spinel ZnIn2S4
functional: LDA
hole effective mass (harmonic mean over directions): 0.921 m_0

ordered Mg0.5Zn0.5S0.5Se0.5 [P3m1, trigonal], under 1.5 GPa
functional: revPBE
hole effective mass (harmonic mean over directions): 0.503 m_0